Computed values

adsorbate-free TiN(100) paired with non-crystalline SiO2 bearing 4.1 OH per square nanometre, initial uptake of tricarbonyl(trimethylenemethane)ruthenium after the inhibitor thiophene (100 Pa; a full layer wherever it stays), precursor pressure of 10 Pa
functional: transition-state theory on r2SCAN+rVV10 (no better than guessing on published processes)
remark: this method missed its lab check on sticking probabilities; first steps on ideal surfaces, not a film's selectivity; one patch of a glass that a learned potential made; the reference surface relaxed to a lower form; the slab has a lower form; this approach missed its lab check on selectivity
log10 of the uptake rate on TiN(100) over that on SiO2 at 150 °C: 7.2